First-principles data

AlMe2Cl adsorbed on hydroxylated bixbyite Y2O3(111), with 3.1 bridging OH per nm², coverage 0.52 per nm², intact by r2SCAN+rVV10 → total Bader charge summed over the adsorbate atoms, net of nuclear charge -0.01 e, change in vacuum level on adsorption 0.55 eV
Y in place of Hf paired with a vacancy of O at the 180° domain wall on (100) in polar orthorhombic (Pca21) Hf0.5Zr0.5O2, with the tetragonal pattern reversed and the polar layers in register, cations ordered in planes that alternate along c, charge +1, defect at (0, 0, 0) and (0.25, -0.25, 0.25) of the non-polar parent's cell, 3-fold O site, one defect per 51 Å² of wall, wall moving with oxygen crossing the cation plane by PBEsol on r2SCAN+rVV10 geometries (remark: not checked against measurements) → intrinsic domain-wall motion barrier (no defect) for the same wall area 0.116 eV